When a bilayer of MoSSe (S-Mo-Se from the bottom) on MoSSe (Se-Mo-S from the bottom) in AbA BcB stacking (at +2% biaxial strain, sites lettered from the bottom, anions in capitals) is calculated with HSE06 on r2SCAN+rVV10 geometries (remark: not checked against measurements), the energy of the valence band top at the Gamma point measured from the vacuum level above is -5.028 eV, the projected weight of the highest-energy valence band state on layer 1 from the bottom is 47 %, the projected weight of the highest-energy valence band state on layer 2 from the bottom is 53 %, the energy of the conduction band bottom at K with the top-side vacuum level set to zero is -4.050 eV, the contribution of layer 1 from the bottom to the conduction band minimum is 100 % and the contribution of layer 2 from the bottom to the conduction band minimum is 0.00 %.